Calculated properties

formula & space group & system & functional & remark & activation energy for diffusion with a frozen-in vacancy concentration [eV] \\
\hline
NbN (niobium nitride) & #187 & Ni diffusion via vacancies, occupying the N lattice site, associated with a missing N atom & PBEsol on r2SCAN geometries & the same calculation in r2SCAN missed its lab check & 1.68 \\
VN (vanadium nitride) & #187 & Bi diffusion via vacancies, occupying the N lattice site, associated with a missing N atom & r2SCAN & this method missed its lab check; a structure wasn't relaxed in its final electronic state; an upper bound & 3.30 \\
CoSi2 & Fm-3m & Ir migration by the vacancy mechanism, on Co's site, paired with a vacancy of Co & PBEsol on r2SCAN geometries & the same calculation in r2SCAN missed its lab check; an upper bound & 2.39 \\
AlOs & #221 & Si diffusion via vacancies, occupying the Al lattice site, associated with a missing Al atom & PBEsol on r2SCAN geometries & the same calculation in r2SCAN missed its lab check; an upper bound & 3.72 \\
AuAl2 (purple plague) & #225 & vanadium diffusion via vacancies, occupying the Al lattice site, associated with a missing Al atom & RPBE on r2SCAN geometries & the same calculation in r2SCAN missed its lab check & 0.73 \\
Ti2CN & I41/amd & Sb migration by the vacancy mechanism, an ordered alloy, on Ti's site, paired with a vacancy of Ti & optB86b-vdW on r2SCAN geometries & the same calculation in r2SCAN missed its lab check & 3.98 \\